Formula	Case	Theory	Remark	Result
α-cristobalite SiO2(101) with 4.9 single silanols per nm²	those unreacted O-H bonds that were held in place (5 per cell) around the step O-SiMe3* + MgCp2 → O-Mg(C5H5)* + Si(C5H5)Me3 (earlier: SiMe3(NMe2) binds at O-H and loses NMe2 as HNMe2), 1.6 nm² cell	finite-field PBEsol	not checked against measurements; each bond is taken as a local mode	summed IR stretch intensity (before the step, E ⊥ surface) 32 km/mol
β-Si$_{3}$N$_{4}$(0001) covered with NH$_{2}$ (6.0 nm⁻²) and NH (6.0 nm⁻²)	those unreacted N-H bonds that were held in place (16 per cell) around the step N-H* + Hf(NEtMe)4 → N-Hf(NEtMe)3* + HNEtMe, 1.5 nm² per periodic cell	finite-field PBEsol	not checked against measurements; the product may have lower forms; each bond is taken as a local mode	post-reaction IR intensity summed over their stretching modes, with the field perpendicular to the surface 154 km/mol
amorphous InGaZnO$_{4}$ slab bearing 6.9 OH per square nanometer of surface	those unreacted O-H bonds that were held in place (1 per cell) around the step O-H* + O-AlMe2* → (O)2AlMe* + CH4 (earlier: AlMe3 monomer binds at O-H and loses Me as CH4), 1.2 nm² per periodic cell	finite-field PBEsol	not checked against measurements; one small patch, and a learned potential made the glass; another conformer than in r2SCAN+rVV10; each bond is taken as a local mode	summed IR stretch intensity (before the step, E ⊥ surface) 16 km/mol
hydroxylated m-HfO$_{2}$($\bar{1}$11) surface (OH coverage: 2.3 nm⁻² terminal, 2.3 nm⁻² bridging)	those unreacted O-H bonds that were held in place (3 per cell) around the step O-H* + WF6 → O-WF5* + HF, 1.3 nm² per periodic cell	finite-field PBEsol	not checked against measurements; other bonds also changed, which the equation doesn't show; each bond is taken as a local mode	summed IR stretch intensity (before the step, E ⊥ surface) 62 km/mol